First-principles data

| Compound | System | Method | Remark | Base-10 logarithm of the per-site net rate in s⁻¹ at 150 °C, assuming no competing reactions | Base-10 logarithm of the per-site net rate in s⁻¹ at 250 °C, assuming no competing reactions | Base-10 logarithm of the per-site net rate in s⁻¹ at 350 °C, assuming no competing reactions | Base-10 logarithm of the per-site net rate in s⁻¹ at 450 °C, assuming no competing reactions |
|---|---|---|---|---|---|---|---|
| amorphous SiO2 surface with an OH density of 4.1 nm⁻² | reaction O-H* + Hf(MeCp)2Me2 → O-Hf(MeCp)2Me* + CH4 (Hf(MeCp)2Me2 = dimethylbis(methylcyclopentadienyl)hafnium), cell footprint 1.45 nm², gas pressure set to 10 Pa | transition-state theory on optB88-vdW//r2SCAN+rVV10 | r2SCAN+rVV10 missed its lab check on sticking probabilities; one patch of a glass that a learned potential made; the slab has a lower form | 4.1 | 4.0 | 3.6 | 2.9 |